DFT results

Crystal	Symmetry	Method	Remark	Theoretical Eg [eV]
BaCdO2	Pnma	G0W0 with spin-orbit coupling	-	2.47
In32O47S	C2	r2SCANh	-	2.18
Al9Mg4KSi9O36	P1	HSE06 hybrid DFT	-	5.82
intermetallic YPdPb	P-62m	r2SCAN meta-GGA	-	0.00
InAl3As4 (indium aluminum arsenide)	P-43m	r2SCAN meta-GGA	-	1.86
Sn4TeS3	Pm	HSE06 hybrid DFT	-	0.74
AlHgSbTe	R3m	DD-RSH-CAM with spin-orbit coupling	-	0.86
intermetallic WMo3	Fm-3m	r2SCAN meta-GGA	-	0.00
Tb16WP15	Im-3m	r2SCAN meta-GGA	4f levels left out	0.00
NaNdPdO3 (sodium neodymium palladium oxide)	C2/m	GW (G0W0@r2SCAN)	4f levels left out	2.29
InGa15N16 (indium gallium nitride)	Im-3m	r2SCANh	-	1.72
Rb3SbS3	P213	HSE06 hybrid DFT	-	3.55